Simulation summary

Compound	Case	Method	Remark	Ru 3d5/2 XPS peak position on a Fermi-referenced binding-energy scale calibrated with one measured line [eV]	XPS chemical shift of Ru 3d5/2 from the substrate component [eV]	Ru 3d5/2 XPS shift due to initial-state effects, measured from the substrate's own peak [eV]	Ru 3d5/2 XPS shift due to final-state effects, measured from the substrate's own peak [eV]
0.25 ML O(hcp)/Ru(0001)-(2×2)	surface Ru atom (bonded to O and 9 Ru, and to Cl of the adsorbate; 1.1 Å below the adsorbate-free surface's top heavy atom; one of 6 alike) beside reacted GaCl3 (split into ClGa (on Ru) and 2 × Cl (on Ru)), coverage 0.99 per nm²	r²SCAN ΔSCF on r²SCAN+rVV10 geometries	its lab check passed, but had no case like this; other products may be lower	280.25	0.26	0.30	-0.04